Computed values

## Cd<sub>14</sub>GeTe<sub>16</sub> (Pmm2, orthorhombic)
r2SCAN+rVV10 results
ΔH<sub>f</sub>: -0.4 eV per atom

## MnHf3Se7 (R-3)
r2SCAN+rVV10 results
ΔH<sub>f</sub>: -1.4 eV per atom

## HfRh2Pt6 (P-31m)
DFT (r2SCAN) results
ΔH<sub>f</sub>: -0.4 eV per atom

## zircon-type O<sub>4</sub>VY
r2SCAN+rVV10 results
ΔH<sub>f</sub>: -3.3 eV per atom

## BeO<sub>6</sub>Sc<sub>2</sub>Si (P2<sub>1</sub>/c, monoclinic)
DFT (r2SCAN) results
ΔH<sub>f</sub>: -3.2 eV per atom

## CuTe2 (P-3m1)
r2SCAN+D4 results
ΔH<sub>f</sub>: 0.0 eV per atom

## B<sub>2</sub>O<sub>6</sub>RuV (R-3, rhombohedral)
DFT (r2SCAN) results
ΔH<sub>f</sub>: -2.2 eV per atom

## MnP-type PdGe (Pnma)
DFT (r2SCAN) results
ΔH<sub>f</sub>: -0.4 eV per atom

## α-HNaO (Cmcm, orthorhombic)
r2SCAN+rVV10 results
ΔH<sub>f</sub>: -1.5 eV per atom
measured: formation enthalpy = -425 kJ/mol, or -1.47 eV/atom (rhombic, 298 K)

## RuPt2Sb2As2Te2 (Pbca)
r2SCAN+rVV10 results
ΔH<sub>f</sub>: -0.5 eV per atom

## Pb16PdZr3Ti12O48 (Pm)
HSEsol results
ΔH<sub>f</sub>: -2.3 eV per atom

## Hf8Ga3Ge11BiTe (Amm2)
DFT (r2SCAN) results
ΔH<sub>f</sub>: -0.5 eV per atom

## BaBi<sub>2</sub>O<sub>4</sub> (P1, triclinic)
DFT (r2SCAN) results
ΔH<sub>f</sub>: -1.7 eV per atom

## CN<sub>2</sub>Re<sub>5</sub> (P6<sub>3</sub>/mmc, hexagonal)
DFT (r2SCAN) results
ΔH<sub>f</sub>: 0.0 eV per atom

## AsCaLi (P4/nmm, tetragonal)
r2SCAN+rVV10 results
ΔH<sub>f</sub>: -1.2 eV per atom

## Ba<sub>2</sub>Li<sub>6</sub>SrTe<sub>6</sub> (R-3, rhombohedral)
r2SCAN+rVV10 results
ΔH<sub>f</sub>: -1.5 eV per atom